Calculated properties

At the revPBE+D3 level, FeSi-type AlPt shows a ΔE<sub>f</sub> of -1.1 eV/atom. Experimentally, it has a formation enthalpy of -47.95 kcal/mol (298 K).
According to r2SCAN meta-GGA, CoF2 (space group P42/mnm) has an elastic constant C<sub>33</sub> of 210 GPa, an elastic constant C<sub>44</sub> of 37.6 GPa and an elastic constant C<sub>66</sub> of 91.8 GPa.